First-principles data

At the HSE06 level, monoclinic O6 Si2 Ti1 (C2) (remark: doubtful: it includes the strain energy of another functional's geometry) shows a SiO₂–TiO₂ mixing energy (P3221 endmembers as reference) of 7.643 meV/atom.